Relaxed structures from a DFT study of one Sr atom on free-standing monolayer 1T-TiS2 with two S vacancies, one in each face and as close as they can be

They can include metastable forms and reference structures, such as a clean host or a free molecule. Learned potentials proposed many of the starting structures, and made any amorphous part.

A slab (S30SrTi16), relaxed in r2SCAN+rVV10:
47
Lattice="13.645 0 0 -6.8225 11.8169 0 0 0 17" pbc="T T F"
S 7.711 7.976 6.611
S 4.465 2.595 6.665
S 10.901 2.628 6.679
S 0.81 2.439 6.761
S 9.323 5.344 6.818
S 2.6 5.44 6.792
S 5.997 5.362 6.842
S -0.903 5.485 6.807
S 0.83 8.376 6.846
S -0.886 11.363 6.842
S 7.684 2.479 6.858
S -2.592 8.37 6.853
S 4.27 8.411 6.87
S 2.586 11.309 6.877
S -4.573 11.403 7.016
Ti 2.822 1.76 7.865
Ti -1.09 1.992 7.995
Ti 7.947 9.688 7.965
Ti 0.859 4.563 8.155
Ti 2.49 7.319 8.238
Ti 5.939 7.256 8.232
Ti 0.755 10.325 8.25
Ti 6.075 1.498 8.29
Ti 9.307 1.501 8.252
Ti 4.336 4.529 8.282
Ti 10.996 4.581 8.27
Ti 9.439 7.205 8.281
Ti -0.867 7.383 8.258
Ti -2.451 10.286 8.253
Ti 7.694 4.414 8.368
Ti 3.986 10.184 8.351
S 11.466 0.487 9.375
S 6.146 9.574 9.396
S 4.077 0.556 9.567
S 2.486 3.334 9.56
S -0.844 3.511 9.634
S 7.698 0.484 9.706
S 5.944 3.439 9.714
S 9.401 3.428 9.712
S 0.836 6.401 9.678
S 4.244 6.422 9.703
S 7.66 6.389 9.709
S -4.244 9.295 9.717
S -0.888 9.366 9.72
S -2.504 6.411 9.752
S 2.485 9.317 9.756
Sr 1.276 0.05 10.389

A slab (S30SrTi16), relaxed in r2SCAN+rVV10:
47
Lattice="13.645 0 0 -6.8225 11.8169 0 0 0 17" pbc="T T F"
S 10.763 2.696 6.591
S 4.474 2.571 6.678
S 7.721 8.124 6.713
S 7.637 2.51 6.845
S 2.585 5.382 6.843
S 9.285 5.403 6.823
S -2.533 8.302 6.837
S -4.351 11.31 6.826
S -0.827 11.35 6.81
S -0.868 5.406 6.857
S 5.986 5.413 6.873
S 0.848 8.343 6.867
S 4.266 8.396 6.889
S 2.594 11.299 6.873
S 0.798 2.235 6.957
Ti 2.92 1.589 7.883
Ti 12.393 2.061 7.921
Ti -5.653 9.857 8.056
Ti 9.265 1.513 8.212
Ti 0.864 4.534 8.245
Ti -2.454 10.286 8.194
Ti 0.75 10.316 8.245
Ti 6.09 1.487 8.293
Ti 4.34 4.517 8.302
Ti 10.96 4.565 8.275
Ti 9.46 7.226 8.299
Ti 2.495 7.299 8.266
Ti 5.954 7.309 8.278
Ti -0.869 7.369 8.278
Ti 7.679 4.453 8.374
Ti 3.994 10.171 8.359
S 11.402 0.54 9.348
S 6.134 9.65 9.424
S 4.125 0.5 9.577
S 2.514 3.264 9.588
S 7.697 0.472 9.704
S 5.951 3.43 9.723
S 9.372 3.429 9.704
S -0.889 3.49 9.706
S 0.843 6.368 9.721
S 4.259 6.417 9.728
S 7.667 6.412 9.735
S -4.201 9.315 9.683
S -0.862 9.342 9.696
S -2.515 6.427 9.764
S 2.497 9.316 9.768
Sr 0.663 1.085 10.409

A slab (S30SrTi16), relaxed in r2SCAN+rVV10:
47
Lattice="13.645 0 0 -6.8225 11.8169 0 0 0 17" pbc="T T F"
S 0.808 2.351 6.645
S 4.457 2.551 6.565
S 10.856 2.605 6.567
S -0.908 5.423 6.731
S 2.601 5.396 6.694
S 7.69 8.171 6.663
S -2.572 8.311 6.748
S -4.357 11.281 6.66
S -0.839 11.343 6.715
S 7.661 2.487 6.781
S 5.999 5.408 6.794
S 9.301 5.384 6.758
S 0.825 8.35 6.761
S 4.249 8.392 6.81
S 2.58 11.276 6.801
Ti 2.818 1.569 7.698
Ti 12.53 1.895 7.823
Ti 0.861 4.516 8.04
Ti -5.717 9.952 7.989
Ti -0.879 7.377 8.147
Ti -2.497 10.312 8.091
Ti 6.056 1.477 8.185
Ti 9.299 1.457 8.152
Ti 4.317 4.48 8.169
Ti 10.971 4.536 8.176
Ti 9.426 7.237 8.212
Ti 2.471 7.279 8.157
Ti 5.931 7.333 8.2
Ti 0.716 10.312 8.174
Ti 7.657 4.416 8.302
Ti 3.964 10.151 8.319
S 11.388 0.482 9.305
S 2.478 3.261 9.424
S 6.075 9.576 9.377
S 4.045 0.509 9.462
S -0.833 3.394 9.522
S 7.656 0.455 9.619
S 5.914 3.412 9.625
S 9.378 3.407 9.619
S 0.807 6.331 9.574
S 4.227 6.376 9.611
S 7.643 6.397 9.646
S -4.255 9.349 9.586
S -0.91 9.331 9.595
S -2.544 6.393 9.654
S 2.446 9.276 9.695
Sr 0.868 0.981 10.435

A slab (S30SrTi16, net moment 2 μB), relaxed in r2SCAN+rVV10:
47
Lattice="13.645 0 0 -6.8225 11.8169 0 0 0 17" pbc="T T F"
S 2.143 0.054 6.422
S 7.497 8.341 6.729
S -2.446 8.424 7.007
Ti -4.396 9.684 6.952
Sr 6.09 11.074 6.994
S 4.311 2.504 7.083
S 9.428 5.363 7.169
S 5.938 5.482 7.189
S 0.898 8.46 7.233
S -0.758 11.352 7.2
S 7.791 2.492 7.255
S -0.81 5.346 7.305
S 2.458 5.436 7.265
S 4.194 8.581 7.349
S 2.77 11.348 7.518
S 11.308 2.287 7.601
Ti 2.765 1.451 8.454
Ti 4.282 4.491 8.518
Ti -4.169 7.247 8.527
Ti 6.028 1.515 8.58
Ti 7.657 4.467 8.623
Ti -0.83 7.439 8.572
Ti 2.46 7.384 8.662
Ti 5.814 7.485 8.676
Ti -2.19 10.302 8.721
Ti 0.874 10.339 8.734
Ti -2.568 4.52 8.757
Ti 9.213 1.491 8.878
Ti 0.816 4.747 8.882
S 0.573 0.739 9.198
S -4.441 9.652 9.23
Ti 3.93 10.171 9.259
Ti 12.316 1.8 9.576
S 2.506 3.324 9.819
S 4.206 0.488 9.933
S 7.706 6.558 9.898
S 6.027 9.475 9.886
S 5.933 3.504 9.988
S 4.272 6.382 10.034
S 9.296 3.553 10.138
S -2.603 6.549 10.052
S 7.544 0.515 10.178
S 0.817 6.536 10.212
S -0.822 9.294 10.164
S 2.311 9.203 10.399
S -0.872 3.81 10.453
S 10.822 0.413 10.578

A slab (S30SrTi16), relaxed in r2SCAN+rVV10:
47
Lattice="13.645 0 0 -6.8225 11.8169 0 0 0 17" pbc="T T F"
S 7.65 8.885 5.786
Ti -4.251 9.412 6.956
S -3.683 11.607 7.035
S -2.388 8.173 7.606
Sr 6.22 10.484 7.638
S 4.454 2.657 7.796
S -0.557 11.455 7.803
S 9.352 5.399 8.018
S 0.922 8.423 7.993
S 7.765 2.587 8.08
S -0.802 5.278 8.087
S 2.479 5.441 8.112
S 11.04 2.439 8.243
S 5.912 5.636 8.202
S 4.219 8.444 8.304
S 2.778 11.321 8.301
S 0.517 1.173 8.647
Ti 2.879 1.389 8.885
Ti -2.342 10.414 8.895
S -4.822 9.533 9.199
Ti -4.055 7.264 9.331
Ti -0.851 7.449 9.321
Ti 6.1 1.527 9.367
Ti 4.198 4.4 9.418
Ti 7.629 4.525 9.547
Ti 2.356 7.379 9.53
Ti 0.764 10.345 9.452
Ti -2.588 4.493 9.558
Ti 0.822 4.663 9.631
Ti 9.232 1.524 9.668
Ti 12.372 1.761 9.933
Ti 5.651 7.344 9.859
Ti 3.883 10.192 10.058
S 4.123 0.359 10.47
S 2.493 3.167 10.539
S -1.057 9.396 10.662
S 6.009 9.534 10.693
S 5.91 3.432 10.842
S 7.762 6.637 10.757
S 7.515 0.48 10.944
S -2.555 6.541 10.858
S 9.285 3.566 10.993
S 0.712 6.464 10.997
S -0.871 3.62 11.119
S 4.096 6.289 11.07
S 10.961 0.488 11.214
S 2.207 9.251 11.178

A slab (S30SrTi16, net moment 2 μB), relaxed in r2SCAN+rVV10:
47
Lattice="13.645 0 0 -6.8225 11.8169 0 0 0 17" pbc="T T F"
Sr 5.388 11.577 6.413
S 7.663 8.259 7.115
S -4.203 11.331 7.111
S 4.363 2.47 7.153
S 5.97 5.262 7.152
S -2.491 8.292 7.234
S 7.709 2.399 7.331
S -0.845 5.315 7.333
S 9.406 5.288 7.256
S 2.521 5.397 7.308
S 0.906 8.363 7.335
S -0.763 11.31 7.258
S 11.073 2.326 7.535
S 2.628 11.34 7.54
S 0.629 2.134 7.641
S 4.393 8.672 7.641
Ti -5.481 10.02 8.404
Ti 2.821 1.586 8.506
Ti 5.962 7.042 8.502
Ti 9.475 7.196 8.621
Ti -0.826 7.33 8.648
Ti -2.391 10.298 8.626
Ti 6.043 1.454 8.74
Ti 7.695 4.309 8.739
Ti 4.273 4.387 8.693
Ti 0.877 4.432 8.769
Ti -2.594 4.495 8.813
Ti 2.534 7.31 8.766
Ti 0.728 10.282 8.817
Ti 9.206 1.522 9.018
S 6.275 11.103 9.145
Ti 12.496 1.721 9.236
Ti 3.864 10.419 9.25
S 4.164 0.447 10.029
S 7.625 6.447 10.019
S 2.568 3.328 10.077
S 5.944 3.417 10.13
S 4.333 6.387 10.078
S -4.21 9.281 10.05
S -2.557 6.444 10.153
S 0.842 6.36 10.153
S -0.92 9.263 10.155
S 7.51 0.422 10.277
S 9.322 3.554 10.265
S -0.883 3.613 10.404
S 2.368 9.232 10.413
S 10.851 0.59 10.587

A slab (S30SrTi16), relaxed in r2SCAN+rVV10:
47
Lattice="13.645 0 0 -6.8225 11.8169 0 0 0 17" pbc="T T F"
Sr 5.561 11.773 6.594
S 4.331 2.487 7.226
S 9.336 5.384 7.23
S 7.71 2.447 7.274
S 11.069 2.503 7.289
S -0.831 5.404 7.289
S 2.568 5.377 7.292
S 5.987 5.409 7.301
S 7.679 8.289 7.313
S -2.564 8.374 7.26
S 0.878 8.369 7.272
S -0.863 11.329 7.266
S 4.33 8.486 7.42
S 2.742 11.262 7.409
S -4.605 11.322 7.569
S 0.653 2.202 7.65
Ti 2.842 1.617 8.636
Ti -0.875 7.386 8.618
Ti 6.081 1.477 8.729
Ti 9.286 1.508 8.75
Ti 7.701 4.426 8.719
Ti -2.611 4.602 8.714
Ti -4.167 7.228 8.701
Ti 2.49 7.278 8.701
Ti -2.482 10.308 8.718
Ti 0.741 10.307 8.694
Ti 0.878 4.541 8.782
Ti 4.338 4.496 8.75
Ti 5.97 7.259 8.803
Ti 7.939 9.816 8.941
Ti -1.161 2.107 9.078
Ti 3.989 10.075 9.115
S 11.31 0.418 10.042
S 4.24 0.494 10.106
S 2.564 3.394 10.121
S 5.997 3.429 10.129
S 9.4 3.447 10.137
S 0.832 6.45 10.149
S -0.858 9.329 10.121
S 7.693 0.442 10.154
S 7.722 6.337 10.161
S 4.233 6.383 10.183
S -2.497 6.468 10.17
S 6.029 9.415 10.171
S -4.071 9.184 10.283
S 2.361 9.22 10.317
S -0.894 3.837 10.406

A slab (S30SrTi16, net moment 4 μB), relaxed in r2SCAN+rVV10:
47
Lattice="13.645 0 0 -6.8225 11.8169 0 0 0 17" pbc="T T F"
S 7.326 9.13 5.916
Sr 5.511 11.077 6.868
S -3.676 11.582 6.933
Ti -4.535 9.503 7.114
S -2.528 8.249 7.428
S 4.447 2.625 7.598
S -0.551 11.438 7.634
S -0.776 5.328 7.818
S 9.373 5.434 7.827
S 0.97 8.463 7.791
S 7.812 2.572 7.861
S 2.555 5.515 7.863
S 11.141 2.381 7.998
S 5.963 5.67 8.027
S 4.419 8.569 8.23
S 2.833 11.304 8.161
S 0.514 0.735 8.663
Ti 2.872 1.394 8.749
Ti -2.322 10.402 8.761
Ti -0.864 7.485 9.044
Ti 6.12 1.54 9.156
Ti 4.276 4.434 9.178
Ti -4.048 7.248 9.239
Ti -2.53 4.471 9.301
Ti 7.659 4.523 9.319
Ti 2.43 7.427 9.322
Ti 0.821 10.374 9.277
Ti 0.873 4.753 9.361
S -4.778 9.519 9.389
Ti 9.263 1.551 9.458
Ti 12.443 1.734 9.749
Ti 5.731 7.389 9.811
Ti 4.028 10.18 10.014
S 4.171 0.393 10.301
S 2.464 3.196 10.27
S -1.011 9.406 10.476
S 5.93 3.448 10.631
S 7.569 0.514 10.741
S -2.466 6.509 10.651
S 0.742 6.539 10.734
S 7.806 6.544 10.662
S 9.358 3.559 10.759
S -0.79 3.653 10.839
S 4.096 6.258 10.865
S 11.01 0.531 11.05
S 2.253 9.261 10.997
S 5.859 9.304 11.084
